With DFT (PBEsol), we obtain for SrB2S4 (R-3) (+3% biaxial strain in the (0001) plane) a hole mass (harmonic mean over directions) of 1.516 m_e, an energy relative to the unstrained cell of 10.59 meV/atom and a mean in-plane stress, positive in tension of 2.665 GPa.
Calculations on HfZrSi4C6 (Cm) (+2% biaxial strain in the (001) plane) with DFT (PBEsol) yield a volume of 12.2 Å³/atom.